DFT results

crystal	space group	case	functional	remark	me* [mₑ]
Ca4Hf3O10	I4/mmm	on the lattice of Sr4Hf3O10	MGGAC	-	0.56
ScZn2PN4	I-4	-	r²SCAN	-	0.46
HgCaKSb	P-43m	at the lattice parameters of KBaHgSb	LDA	-	0.79
ZnCaSSe	R3m	-	LDA	-	0.14
Sn2MgO3	Pmn21	-	r²SCAN	-	0.46
C8H7PO2	P21	-	rVV10	doubtful	4.27
HgZnCuBSe4	I-4	uniaxial [100] strain of -1%	HSE06	-	0.13
CaBa3Ge2O8	P-3m1	-	HLE17	-	0.49
TaRb3Te4	I-43m	under biaxial strain of +2.4% in the (001) plane	HSE06	-	0.81
InNaAs	C2/m	-	r²SCAN	-	0.12
InCdLiSe3	Cm	(010) biaxial strain, ε∥ = +3%, ε⊥ = 0	HSEsol	-	0.17
KGaPbS4	I-4	-	vdW-DF-cx	-	0.73
C5H12Cl2N2Pd	P212121	at 1.5 GPa	HSE06	-	4.36
GaAlTe2	P-6m2	-	SCAN+rVV10	-	0.40
C26H10F2N4S2	P-1	at 1 GPa	LAK	-	1.25
MgCdZnSe3	P63mc	-	r²SCAN	-	0.14
perovskite yttrium chromite	-	uniaxial [100] strain of -0.8%	PBEsol	not the ground state; doubtful: the result may have an error that comes from the set-up or the analysis	1.27
SnHf2S3Se3	P3m1	-	r2SCAN+rVV10	-	0.48
Hf2SSe3	P3m1	-	r²SCAN	-	0.51
Pb4CdSSe4	I4/m	-	PBEsol	doubtful	0.18
AgBC4As4	P-43m	-	HSE06	-	1.72
Sn3S2Se4	P3m1	-	r2SCAN+D3(BJ)	-	0.37
Ca3GeO5	P-43m	under biaxial strain of -0.5% in the (001) plane	vdW-DF2	-	0.42
HfAl2MgO6	P-3m1	-	r2SCAN+D3(BJ)	-	1.60
Si3GeC2	Cmc21	uniaxial [100] strain of +0.5%	SCAN+rVV10	-	0.30
Al5PAs3Sb	Imm2	on the lattice of Ga5PAs3Sb	MS-PBEl	doubtful	0.36
MgTl2CdF6	P4/mmm	-	r²SCAN	-	0.48
Al4CdSb4Se	R3m	-	mTASK	-	0.23
scandium oxyiodide	C2/m	-	SCAN+rVV10	-	1.55
CdKRbO2	I4mm	under biaxial strain of +3% in the (001) plane	mBEEF	-	0.72
C18H4F4N4S4	P-1	-	rVV10	doubtful	2.20
4H-germanium carbide	P63mc	under uniaxial strain of -4.5% in the [0001] direction, other dimensions fixed	PBEsol	-	0.34